Computed values

Crystal, Space group, Theory, Remark, Volume [Å³/atom]
MoTe4W, P-6m2, rev-vdW-DF2, -, 25.4
CN2VZr2, P-3m1, PBE, doubtful, 11.3